First-principles data

crystal  case  theory  result
aluminium nitride (AlN)  lithium–hafnium defect pair (Li(Al)–Hf(Al)), charge +1, spin 1, about Cs symmetry, nucleus: N with 2 Al at 1.85 Å, 1 Li at 1.98 Å and 1 Hf at 1.99 Å, 3.22 Å from the atom with the most spin  DD-PBE0 on HSE06 geometries  isotropic hyperfine parameter A_iso of ¹⁴N 3.00 MHz; dipolar hyperfine coupling T of ¹⁴N (A∥ = A_iso + 2T) 1.29 MHz; quadrupolar coupling constant C_Q for nitrogen-14 -1.09 MHz; atomic spin population (Voronoi partitioning) 0.062 electrons
gallium(III) nitride (GaN)  calcium–boron defect pair (Ca(Ga)–B(Ga)), charge 0, spin 1/2, about Cs symmetry, nucleus: N with 3 Ga at 1.96 Å, with the most spin  HSE06  isotropic hyperfine parameter A_iso of ¹⁴N 31.8 MHz; dipolar hyperfine coupling T of ¹⁴N (A∥ = A_iso + 2T) 38.0 MHz; quadrupolar coupling constant C_Q for nitrogen-14 4.42 MHz; asymmetry of the EFG tensor 0.05; atomic spin population (Voronoi partitioning) 0.840 electrons; PAW-sphere s spin population of the atom 0.022 electrons